Within LDA, NbRh2 (space group #63) (cell parameters taken from WRh2) is found to have a density of states within about 0.2 eV of the Fermi energy of 0.930 states/eV per atom.
SrCu3 (space group R-3m) was studied in r2SCAN+SOC, where its density of states within about 0.2 eV of the Fermi energy equals 0.368 states/eV per atom and its average vF equals 6.843 10⁵ m/s.